SiHF adsorbed on Mo(110)
functional: rev-vdW-DF2
smallest bond length between Si of the adsorbate and Mo of the surface: 2.45 angstrom
smallest bond length between H of the adsorbate and Mo of the surface: 1.83 angstrom
adsorbate F–Si bond length: 1.61 angstrom
adsorbate Si–H bond length: 1.71 angstrom

SiH<sub>3</sub>Cl surface species on a Mo<sub>5</sub>Si<sub>3</sub>(110) slab with silicon termination
functional: rev-vdW-DF2
smallest bond length between Si of the adsorbate and Mo of the surface: 2.52 angstrom
smallest bond length between H of the adsorbate and Mo of the surface: 1.78 angstrom
max. Si-H bond length (adsorbate): 1.74 angstrom
adsorbate Si–Cl bond length: 2.10 angstrom